crystal & system & theory & remark & ∂(ε(+3/+2) − E_VBM)/∂P [meV/GPa] & pressure coefficient of E_C − ε(+3/+2) [meV/GPa] \\
\hline
InP (indium phosphide) & P_In–Sn_In, lowest formation energy configuration for each q & HSE & the pair may not be bound; an unsure charge correction & 7 & 82 \\